Task: estimate the SevenNet-l3i5 (machine-learned potential) result for Ru3CoAgAl4 in Fmm2 (+1.2% biaxial strain in the (001) plane).
Answer: volume 14.3 Å³/atom

Task: estimate the r²SCAN result for Nb2MoAl in P42/mmc.
Answer: density 7.613 g/cm³, mean distance to the nearest neighbour 2.771 Å, lattice constant a 6.489 Å and lattice constant c 6.398 Å

Task: estimate the r²SCAN result for CdRuNi2C in P4/mmm (+3% uniaxial strain along [100]).
Answer: density of states within about 0.2 eV of the Fermi level 0.399 states/eV per atom, energy relative to the unstrained cell 7.588 meV/atom and uniaxial stress, positive in tension 6.541 GPa

Task: estimate the LDA result for CoTeBr in P21/m.
Answer: mean electron mass 0.46 m_e

Q: What does GGA-PBEsol give for MoAs2 in Cmc21 (at 6 GPa)?
A: The computed band gap is 0.00 eV.
When MoAs2 (C2/m) at ambient pressure is measured, the band gap is 0 eV (a metal, no gap).

Task: estimate the HSE06 result for Cs4CrTe4 in I-42m.
Answer: largest spin moment on one atom 2.884 μB

Q: What does PET-OMat-S (machine-learned potential) give for Pt4Ni3PdAu4Al4 in I4mm?
A: The energy of formation is -0.50 eV/atom.

Q: What does HSE06 give for MgAgAs-type ErNiSb (+2% biaxial strain in the (110) plane)?
A: The largest spin moment on one atom is 3.018 μB, the energy relative to the unstrained cell is 9.920 meV/atom and the mean in-plane stress, positive in tension is 3.697 GPa.

Q: What does PET-OMAD-S (machine-learned potential) give for Pb2ZnWO6 in Fm-3m?
A: The bulk modulus is 148 GPa.

Q: What does r²SCAN give for Sc2SnTe in I-42d?
A: The hole mass (harmonic mean over directions) is 0.884 m_e.

Q: What does r²SCAN give for Sc4PdPt2Ga in R-3m (+1.5% uniaxial strain along [0001])?
A: The mean transverse strain is -0.444 %.

Task: estimate the LDA result for WZnAl2 in I-4m2 (remark: doubtful: it includes the strain energy of another functional's geometry).
Answer: energy relative to the I4/mmm structure 26.80 meV/atom

Task: estimate the GGA-PBEsol result for MgCrF6 in R-3.
Answer: density of states within about 0.2 eV of the Fermi level 0.869 states/eV per atom, spin polarisation near the Fermi level 100 % and largest spin moment on one atom 1.906 μB

Task: estimate the r²SCAN result for Ni2Pd2Au3In2 in P-1 (P-1 order with 57% unlike pairs).
Answer: volume 15.9 Å³/atom

Q: What does r2SCAN+D4 give for ordered Mg0.5Zn0.5GaAlO4 in Imm2?
A: The mean electron mass is 0.33 m_e.

Task: estimate the BEEF-vdW result for Sr2UCu2S5 in C2/m.
Answer: largest spin moment on one atom 2.051 μB

Task: estimate the MS1 result for Ti4Fe5Ga in P4/mmm.
Answer: energy of formation -0.45 eV/atom

Task: estimate the HSE06 result for SrCaNI in R-3m.
Answer: computed smallest direct gap 3.193 eV, shear modulus (Hill average) 29.79 GPa, Young's modulus (Hill average) 74.36 GPa, elastic constant C11 97.84 GPa, elastic constant C12 34.58 GPa and elastic constant C13 22.09 GPa

Task: estimate the EAM (force field) result for TiWCo9Cu in R3m (+0.75% uniaxial strain along [1-100]).
Answer: energy relative to the unstrained cell 0.071 meV/atom and uniaxial stress, positive in tension 0.335 GPa

Task: estimate the r²SCAN result for Mn2Pd4InSn in R-3m (spins ferromagnetic).
Answer: net moment 1.09 μB/atom

Q: What does HSE06 give for SrSnZr2O6 in R3 (at 16 GPa)?
A: The lattice constant a is 5.613 Å, the lattice constant c is 13.96 Å, the density is 6.338 g/cm³, the mean distance to the nearest neighbour is 2.081 Å, the shortest distance from Sn to its first shell of neighbours is 2.228 Å and the longest distance from Sn to its first shell of neighbours is 2.228 Å.

Task: estimate the r²SCAN result for ZnCuMo2O8 in P-1 (at 16 GPa).
Answer: lattice constant a 4.659 Å, lattice constant b 5.360 Å, lattice constant c 6.020 Å, density 6.216 g/cm³, mean distance to the nearest neighbour 1.810 Å and shortest distance from O to its first shell of neighbours 1.750 Å

Task: estimate the HSE06 result for Na2Se5 in C2/m (+2.25% shear strain between [001] and [010]).
Answer: computed band gap 1.12 eV

Task: estimate the PET-OMat-S (machine-learned potential) result for Ga2Al5As7 in R3m.
Answer: elastic Debye temperature 362.8 K